{"formula": "zinc-blende SiGe", "case": "complex formed by Ga replacing Si and a Ge vacancy, ordered alloy, total magnetic moment 0 μB for q = +1 and 1 μB for q = 0", "xc": "HSE06", "remark": "the same atoms are lower as another defect; such values missed their lab check", "Franck–Condon relaxation energy in charge state +1 after a vertical transition from charge state 0 [eV]": 0.12, "S (q = +1, from the q = 0 geometry)": 12, "ħω_eff, charge state q = +1, along the +1/0 configuration coordinate [meV]": 10, "Franck–Condon relaxation energy in charge state 0 after a vertical transition from charge state +1 [eV]": 0.13, "S (q = 0, from the q = +1 geometry)": 15, "ħω_eff, charge state q = 0, along the +1/0 configuration coordinate [meV]": 9}
{"formula": "bixbyite In2O3", "sg": "Ia-3", "case": "Au on In's site, on the In site with 6 O neighbours at a mean 2.18 Å, net spin 1 μB at charge +1 and 0 μB at charge 0, in a metastable form at charge 0", "xc": "r²SCAN", "remark": "one charge is never the lowest (negative U); such values missed their lab check", "Franck–Condon relaxation energy in charge state +1 after a vertical transition from charge state 0 [eV]": 0.95, "S (q = +1, from the q = 0 geometry)": 25, "ħω_eff, charge state q = +1, along the +1/0 configuration coordinate [meV]": 33, "Franck–Condon relaxation energy in charge state 0 after a vertical transition from charge state +1 [eV]": 0.99, "S (q = 0, from the q = +1 geometry)": 32, "ħω_eff, charge state q = 0, along the +1/0 configuration coordinate [meV]": 27}
{"formula": "monoclinic HfO2", "sg": "P21/c", "case": "Ba on Hf's site next to Ta on Hf's site, net spin 0 μB at charge -1 and 1 μB at charge -2", "xc": "DD-r2SCAN", "remark": "such values missed their lab check", "Franck–Condon relaxation energy in charge state -1 after a vertical transition from charge state -2 [eV]": 1.01, "S (q = -1, from the q = -2 geometry)": 28, "ħω_eff, charge state q = -1, along the -1/-2 configuration coordinate [meV]": 30, "Franck–Condon relaxation energy in charge state -2 after a vertical transition from charge state -1 [eV]": 0.98, "S (q = -2, from the q = -1 geometry)": 27, "ħω_eff, charge state q = -2, along the -1/-2 configuration coordinate [meV]": 29}
{"formula": "HfZrO₄ (hafnium zirconium oxide)", "sg": "Pc, no. 7", "case": "complex formed by Sc replacing Hf and an O vacancy, O site, 2 Hf + 2 Zr neighbours at a mean 2.19 Å, net moment 1 μB at charge 0 and 0 μB at charge -1, metastable form at charge 0", "xc": "DD-r2SCAN", "remark": "such values missed their lab check", "Franck–Condon relaxation energy in charge state 0 after a vertical transition from charge state -1 [eV]": 0.96, "S (q = 0, from the q = -1 geometry)": 25, "ħω_eff, charge state q = 0, along the 0/-1 configuration coordinate [meV]": 31, "Franck–Condon relaxation energy in charge state -1 after a vertical transition from charge state 0 [eV]": 0.92, "S (q = -1, from the q = 0 geometry)": 24, "ħω_eff, charge state q = -1, along the 0/-1 configuration coordinate [meV]": 31}
{"formula": "β-Ga₂O₃", "case": "complex formed by Hf replacing Ga and a Ga vacancy, 4-fold O-coordinated Ga site (mean distance 1.84 Å) and 4-fold O-coordinated Ga site (mean distance 1.84 Å), total magnetic moment 2 μB for q = +2 and 1 μB for q = +1", "xc": "DD-r2SCAN", "remark": "one charge is never the lowest (negative U); the pair isn't bound at some charges; such values missed their lab check", "Franck–Condon relaxation energy in charge state +2 after a vertical transition from charge state +1 [eV]": 1.62, "Franck–Condon relaxation energy in charge state +1 after a vertical transition from charge state +2 [eV]": 2.69}
{"formula": "4H-SiC", "case": "complex formed by a C self-interstitial and the O interstitial, total spin moment of 1 μB in the +1 charge state and 0 μB in the 0 charge state", "xc": "HISS", "remark": "such values missed their lab check", "Franck–Condon relaxation energy in charge state +1 after a vertical transition from charge state 0 [eV]": 1.00, "S (q = +1, from the q = 0 geometry)": 23, "ħω_eff, charge state q = +1, along the +1/0 configuration coordinate [meV]": 42, "Franck–Condon relaxation energy in charge state 0 after a vertical transition from charge state +1 [eV]": 0.67, "S (q = 0, from the q = +1 geometry)": 11, "ħω_eff, charge state q = 0, along the +1/0 configuration coordinate [meV]": 54}
{"formula": "diamond cubic Si", "case": "complex formed by a N substitutional and a Sn substitutional, total spin moment of 1 μB in the 0 charge state and 0 μB in the -1 charge state", "xc": "HSE06", "remark": "such values missed their lab check", "Franck–Condon relaxation energy in charge state 0 after a vertical transition from charge state -1 [eV]": 0.29, "S (q = 0, from the q = -1 geometry)": 15, "ħω_eff, charge state q = 0, along the 0/-1 configuration coordinate [meV]": 19, "Franck–Condon relaxation energy in charge state -1 after a vertical transition from charge state 0 [eV]": 0.18, "S (q = -1, from the q = 0 geometry)": 10, "ħω_eff, charge state q = -1, along the 0/-1 configuration coordinate [meV]": 17}
{"formula": "2H-AlN", "case": "complex formed by Sc replacing Al and an Al vacancy, total spin moment of 3 μB in the 0 charge state and 2 μB in the -1 charge state", "xc": "r²SCAN", "remark": "the spin is unsure; such values missed their lab check", "Franck–Condon relaxation energy in charge state 0 after a vertical transition from charge state -1 [eV]": 0.51, "S (q = 0, from the q = -1 geometry)": 11, "ħω_eff, charge state q = 0, along the 0/-1 configuration coordinate [meV]": 35, "Franck–Condon relaxation energy in charge state -1 after a vertical transition from charge state 0 [eV]": 0.57, "S (q = -1, from the q = 0 geometry)": 11, "ħω_eff, charge state q = -1, along the 0/-1 configuration coordinate [meV]": 39}